DFT results

MgIr2 in P63/mmc by DFT-r2SCAN => energy width ΔE of the hyperbolic window 0.00 eV, average interband dielectric loss factor ε″ over the 800–2500 nm band 35
LiMoO2(AsO4) in Pna2_1 by DFT-r2SCAN => bulk modulus 75 GPa
CaPdBi2 in P4/nmm by r2SCAN+rVV10 => Fermi-level density of states 0.43 per eV per atom
SrPb2MnBr8 in P2/m by r2SCAN+U+rVV10 => me* at 6° from the ab-plane normal 0.85 m_0, electron effective mass along b 1.4 m_0, electron m* at 6° relative to the a axis 1.8 m_0